Computed values

crystal & symmetry & case & theory & remark & result \\
\hline
monoclinic hafnium oxide & P2_1/c & (Ti_Hf–V_O) defect complex, charge -2, spin 1, on the O site with 4 Hf at a mean 2.20 Å, about C1 symmetry, nucleus: Hf with 6 O at 2.03 to 2.26 Å, 3.41 Å from the atom with the most spin & PBEsol on HSE06 geometries & hardly checked against measurements for such a metal; the isotropic part lacks core polarization & isotropic ¹⁷⁷Hf hyperfine coupling a -6.01 MHz; axial ¹⁷⁷Hf hyperfine coupling b (A∥ = a + 2b) -0.35 MHz \\
zincblende silicon carbide & - & point defect Ni_C, charge state +2, off-site Ni (interstitial–vacancy-like), free-carrier scattering neglected, defect concentration 1×10²⁰ cm⁻³ & r²SCAN + T-matrix and Boltzmann transport & this method missed its lab check on dopants that give free carriers; the defect's scattering is probably a little low; may not be converged in the phonon mesh & lattice thermal conductivity at 300 K (with only the defect's force-constant change) 210 W/(m K) \\
Cu2O(100) with 5.6×10¹⁴ cm⁻² bridging OH (copper native oxide model) & - & reaction O-H* + Ru(cymene)(chd) → O-Ru(cymene)(chd·H)* (Ru(cymene)(chd) = (1,3-cyclohexadiene)(p-cymene)ruthenium), supercell area of 1.43 nm² & r²SCAN+rVV10 & this method missed its lab check on barriers; a lower path may exist & transition-state energy (relative to the separated reactants) -0.01 eV \\
indium phosphide (InP) & F-43m & Bi substituting for P at an intrinsic stacking fault (ISF) on (111), charge state 0, relative to its bulk site & r²SCAN (VASP) & not checked against measurements & site energy (0.4 Å from the fault's middle towards the anion face, in hexagonal stacking) -0.007 eV; site energy (3.0 Å from the fault's middle towards the cation face, in hexagonal stacking) -0.008 eV; site energy (3.9 Å from the fault's middle towards the anion face, in cubic stacking) 0.000 eV; site energy (10.7 Å from the fault's middle towards the anion face, in cubic stacking) 0.000 eV \\
hydroxylated rutile SnO2(110) with 4.7 terminal and 4.7 bridging OH groups per nm² & - & reaction OH* + CF3COOH → O2CCF3* + H2O (surface group's replacement), surface supercell of 1.29 nm² & transition-state theory on r²SCAN+rVV10 & not checked against measurements; sensitive to the slab's thickness & log10 of the rate of crossing the barrier in s⁻¹ (from the gas at 1 Torr, per free site, 100 °C) -1.0; log10 of the rate of crossing the barrier in s⁻¹ (from the gas at 1 Torr, per free site, 200 °C) -0.9; log10 of the rate of crossing the barrier in s⁻¹ (from the gas at 1 Torr, per free site, 300 °C) -0.8; log10 of the rate of crossing the barrier in s⁻¹ (from the gas at 1 Torr, per free site, 400 °C) -0.7; log10 of the rate constant of crossing the barrier in s⁻¹ (from the adsorbed state, 100 °C) 0.2; log10 of the rate constant of crossing the barrier in s⁻¹ (from the adsorbed state, 200 °C) 2.7 \\
BaTiO3 & P4mm & tetragonal perovskite structure, in tension along [100], other stresses relaxed & DFT (r2SCAN) & in r2SCAN the structure is unstable, or nearly so, even before it's strained & true tensile stress (at 15% tensile strain) 19.2 GPa; true tensile stress (at 17.5% tensile strain) 20.3 GPa; true tensile stress (at 20% tensile strain) 21.0 GPa; true tensile stress (at 22.5% tensile strain) 21.4 GPa; true tensile stress (at 25% tensile strain) 21.5 GPa; true tensile stress (at 27.5% tensile strain) 21.4 GPa \\
gaseous LaCl3(OMe2)⁻ & - & doublet, anion of: trichloro(dimethyl ether)lanthanum & ωB97X-D3(BJ) & - & Hirshfeld spin population on the dimethyl ether ligand 0.09 \\
gas-phase reaction Al(Me-amd)(CH3)2 → Al(CH3)2 + Me-amd & - & Me-amd: N,N'-dimethylacetamidinate & a collision-limit estimate on CCSD(T)//PBE0-D3(BJ) with Lindemann falloff & not checked against measurements; the program warned about an electronic state & log10 of an upper bound on the rate constant in s⁻¹ (300 °C, in 100 Pa of N2) -27.6 \\
pristine RuAl (110) facet & - & surface Al atom (bonded to 6 Ru and 4 Al, and to C of the adsorbate; level with the adsorbate-free surface's top heavy atom) beside reacted GaMe3 (split into CH3Ga (on Ru), CH3 (on Ru) and CH3 (on Al and Ru)), 1.00 nm⁻² coverage & RPBE ΔSCF on r²SCAN+rVV10 geometries & its lab check passed, but had no case like this; its calibration, in a metal, may not carry over; other products may be lower & core-level Al 2p3/2 binding energy (from the Fermi level, calibrated to one measured line) 72.25 eV \\
polar AbA BcB configuration of parallel bilayer MoSe2 & - & atomic planes listed from the bottom, A/B/C for anions and a/b/c for cations & HSE06 on r²SCAN+rVV10 geometries & not checked against measurements & splitting of the top two valence bands at K 51 meV; mean electrostatic potential at the upper layer's atoms minus the lower's -44.9 mV \\
GaMe3 adsorbed on amorphous SiO2 with 4.1 Si-CH3 per nm² & - & coverage 0.69 per nm², reacted: split into GaC2H6 (on O) and CH3 (on Si), 1 Ga-C bond opened & RPBE-D3//r²SCAN+rVV10 & not checked against measurements; one small patch, and a learned potential made the glass; other products may be lower & reactive adsorption energy from the gas (negative if exothermic) -1.44 eV \\
the reaction Rh(CO)4* → Rh(CO)3* + CO* on Rh(111) precovered with 4.0 O per nm² & - & 1.01 nm² cell & rev-vdW-DF2 & the search may have missed a lower arrangement of the layer & Rh-O distance in the transition state (breaking bond) 2.87 Å; magnitude of the transition state's imaginary frequency (rigid slab) 72 cm-1; net Bader charge on the adsorbate in the transition state -0.27 e; zero-point correction to the forward barrier -0.01 eV \\